First-principles data

| Compound | Space group | Case | Functional | Remark | E_form [eV] |
|---|---|---|---|---|---|
| LaRhAl5 | P4/mmm | neutral lanthanum antisite on the rhodium site, 28-atom supercell, referenced to the pure elements | HSE06 | doubtful: it includes the strain energy of another functional's geometry | 4.50 |
| Ga8As5Sb3 | Pmm2 | neutral vacancy on the gallium sublattice (site 3 of 6), 32-atom supercell, referenced to the pure elements | r²SCAN | - | 3.16 |